Simulation summary

## orthorhombic SrAuGa2Sn (Imm2, #44)
r²SCAN results
enthalpy of formation: -0.54 eV atom⁻¹

## Ag2GaAl (Pmm2)
r²SCAN results
Ag 4d partial density of states at the Fermi level per eV per Ag atom: 0.050
Ga 4s partial density of states at the Fermi level per eV per Ga atom: 0.11
Ga 4p partial density of states at the Fermi level per eV per Ga atom: 0.29
Al 3p partial density of states at the Fermi level per eV per Al atom: 0.25